DFT results

| Formula | Symmetry | System | Functional | Result |
|---|---|---|---|---|
| Ni₂O₆SnZr | R3 | AFM, alternating (0001) planes | GGA-PBEsol | average volume per atom 10.9 A^3/atom |
| AsCa | P6̄2m | uniaxial strain ∥ [0001]: +0.5% | r²SCAN | strain energy per atom 0.189 meV atom⁻¹; applied uniaxial stress (σ > 0 for tension) 0.482 GPa |
| Ag₃AuS₂ | R32 | - | MACE-MPA-0 (machine-learned potential) | G_VRH 2.64 GPa; modulus of elasticity (Hill average) 7.73 GPa; C11 46.97 GPa; C12 35.76 GPa; C13 30.32 GPa; C33 32.43 GPa |
| Ag₂CdGeSSe₃ | P1 | - | GGA-PBEsol | average volume per atom 24.8 A^3/atom |
| Si₄TaTi₂Zr | Pmmm | - | r²SCAN | average volume per atom 15.7 A^3/atom |
| strontium hexafluorozirconate | Fm3̄m | - | GGA-PBEsol | average volume per atom 21.5 A^3/atom |
| La₂Si₃V₂ | C2/m | - | r²SCAN | electronic DOS in a window of about ±0.2 eV centered on the Fermi energy 0.829 states/eV per atom |
| MgSc₂Se₆Si | R3̄ | - | GGA-PBEsol | compression modulus 49 GPa |